Calculated properties

According to r2SCAN+SOC, a SnHf8(100) slab [I4/mmm] (9.5 Å thick film) has a calculated band gap of 0.0 eV. According to r2SCAN-L, a Sn2Pd8Pt(001) slab [Immm] (11.8 Å thick film) has a WF of 4.7 eV. According to DFT-PBEsol, Pt incorporated on the Ni sublattice in ZnCuNiSr [R3m] (1 out of 8) has a DOS within ~0.4 eV of EF of 0.486 states/eV per atom. At the DFT-HSE06 level, a neutral Al antisite on the In site in AlGa4In2Sb7 [Imm2] (28-site supercell) shows a calculated largest spacing between adjacent energy levels near the Fermi level of 0.746 eV and a calculated ε(lowest unoccupied) − ε(highest occupied) of 0.746 eV. At the DFT-PBEsol level, Rb2AgRhCl6 [Fm-3m] shows an elastic modulus C44 of 12.54 GPa, an isotropic Poisson ratio (VRH) of 0.335, a longitudinal wave velocity of the polycrystalline aggregate of 3.843 km s⁻¹, a transverse wave speed cT in a polycrystalline solid of 1.916 km s⁻¹ and a Debye temperature derived from elastic moduli of 221.1 K. At the DFT-r2SCAN level, a Bi3Sn2Au4(010) slab [C2/m] (6.3 Å thick film) shows a DOS within ~0.2 eV of EF of 0.378 states/eV per atom. According to DFT-r2SCAN, V12GeAs3 [Fm-3] has an atomic volume of 13 Å3/atom. At the BLYP level, InAlScTe4 [Imma] shows a DOS within ~0.4 eV of EF of 0.377 states/eV per atom. At the DFT-PBEsol level, CsMnBr3 [P63/mmc] (remark: not the ground state) shows a formation energy per atom of -1.3 eV per atom. According to DFT-HSE06, the (010) surface of LiSrAs [Pnma] (4.5 Å film) has an E_surf of 0.7 J m-2. At the DFT-r2SCAN level, a neutral Cu antisite on the Pd site in ZnCuPdLa [R3m] (32-site supercell) shows an average outward relaxation of the first-neighbor shell around the defect of -0.020 Å and a displacement d_max of the most displaced host atom of 0.065 Å. At the DFT-r2SCAN level, Sr incorporated on the Y sublattice in Ag2YSi2 [I4/mmm] (1 out of 5) shows a substitution energy E_sub of 0.6 eV.